Computed values

With r2SCAN+rVV10, we obtain for Hg4NbCl6 (P-31m) a volume of 24.8 Å³ per atom.
With r2SCAN, we obtain for YHTe (P6̄m2) (temperature: 600, doping: 20) a calculated band gap with spin-orbit coupling, negative for an overlap of 1.80 eV.
Calculations on rock salt SnP with r2SCAN yield a lowest optical vibration at Γ of 119 cm⁻¹ and a highest vibration at Γ, without the longitudinal shift of 119 cm⁻¹.
With at 0 K, r2SCAN, we obtain for Al(IO3)3 (P63) a largest clamped Pockels coefficient r of 9.84 pm/V, a clamped n³r in the best direction of 69.1 pm/V and a largest clamped n³r over the permittivity along the field of 9.73 pm/V.